Simulation summary

Compound; Space group; Functional; Calculated least direct gap [eV]
monoclinic Fe₂P₂O₇; C2/m; HSE06; 4.06